Crystal; Symmetry; Case; Functional; Volume [Å³/atom]
ordered Ge0.25Si0.75; P3m1; -2.4% biaxial strain in the (0001) plane; DFT-r2SCAN; 19.9
ZnTl2SiSe4; I-42m; -; DFT-PBEsol; 24.9